{"formula": "pyrite-type PdSb2(100)/cubic TiN(100)", "xc": "r²SCAN+rVV10", "work of separation per unit area [J/m²]": 1.02, "minimum interfacial distance [Å]": 2.85, "contact potential across the interface [eV]": 1.75}
{"formula": "tetragonal CaHI(001)/cubic InP(110)", "xc": "r²SCAN+rVV10", "work of separation per unit area [J/m²]": 0.242, "minimum interfacial distance [Å]": 3.54, "interface dipole potential step ΔV [eV]": -0.348}
{"formula": "tetragonal Sn(100)/L12 HfIr3(111)", "xc": "r²SCAN+rVV10", "work of separation per unit area [J/m²]": 2.84, "minimum interfacial distance [Å]": 2.58, "contact potential across the interface [eV]": -0.772}
{"formula": "tetragonal FeNi(001)/tetragonal Ba2HfS4(001)", "xc": "r²SCAN+rVV10", "remark": "this method failed a lab check: work of separation", "work of separation per unit area [J/m²]": 1.54}
{"formula": "bct Pa(110)/trigonal PtS2(0001)", "xc": "r²SCAN+rVV10", "remark": "this method failed a lab check: work of separation", "work of separation per unit area [J/m²]": 2.01}
{"formula": "orthorhombic Co2Si(100)/hexagonal CdSe(11-20)", "xc": "r²SCAN+rVV10", "remark": "this method failed a lab check: work of separation", "work of separation per unit area [J/m²]": 1.90}
{"formula": "hexagonal AlB2(0001)/fcc Au(111)", "xc": "r²SCAN+rVV10", "work of separation per unit area [J/m²]": 2.88, "minimum interfacial distance [Å]": 2.60, "contact potential across the interface [eV]": -0.992}
{"formula": "tetragonal LaOF(100)/tetragonal AlInAs2(100) [zincblende (110)]", "xc": "r²SCAN+rVV10", "work of separation per unit area [J/m²]": 1.85, "minimum interfacial distance [Å]": 1.77, "interface dipole potential step ΔV [eV]": -2.66}
{"formula": "F-43m InSb(110) on P-4m2 AlGaAs2(112) [zincblende (110)]", "xc": "r²SCAN+rVV10", "work of separation per unit area [J/m²]": 0.644, "minimum interfacial distance [Å]": 2.64, "interface dipole potential step ΔV [eV]": -0.290}
{"formula": "Pm-3m BaSnO3(110) on F-43m InP(110)", "xc": "r²SCAN+rVV10", "work of separation per unit area [J/m²]": 1.31, "minimum interfacial distance [Å]": 2.18, "interface dipole potential step ΔV [eV]": -0.898}
{"formula": "tetragonal CuAlSe2(103)/tetragonal CuInSe2(103)", "xc": "r²SCAN+rVV10", "work of separation per unit area [J/m²]": 1.50, "minimum interfacial distance [Å]": 2.40, "interface dipole potential step ΔV [eV]": 0.00197}
{"formula": "α-Al(100)/cubic BaSe(100), lattice match 2", "xc": "r²SCAN+rVV10", "remark": "this method failed a lab check: work of separation", "work of separation per unit area [J/m²]": 0.500}